[r²SCAN] In5Pt4La2 (space group Fmmm, No. 69): elastic stiffness constant C44 = 48.2 GPa, elastic stiffness constant C55 = 35.3 GPa, elastic stiffness constant C66 = 32.6 GPa
[r2SCAN+rVV10] C6H16N2O7P2Zn (space group P-1, No. 2): shear modulus G = 15.1 GPa, Young's modulus of elasticity = 38.7 GPa, Poisson ratio (ν) = 0.28, volumetric mass density = 2.10 g/cm3, bulk modulus = 25.5 GPa, universal anisotropy = 4.2
[r2SCAN+U] ZnTiV(PO4)3 (space group Cc): electron DOS effective mass = 11 mₑ, conduction band effective density of states N_c at 300 K = 9.8e+20 cm^-3, energy of the next same-spin conduction band above the lowest conduction band = 0.00 eV, energy distance to the bottom of the conduction band of opposite spin = 0.06 eV, hole effective mass m_h* = 9.0 mₑ, valence-band density-of-states effective mass = 4.5 mₑ
[r²SCAN] YPt4Al (space group Cmmm): volume-specific absorption cross-section σ_abs/V of a small sphere in H₂O (400–700 nm) = 18 μm²/μm³, volume-specific absorption cross-section σ_abs/V of a small sphere in H₂O (700–1350 nm) = 5.3 μm²/μm³